[non-SCC DFTB (tight binding)] 4H-SiC in P63mc, #186: energy relative to the P3m1 structure = -93.47 meV/atom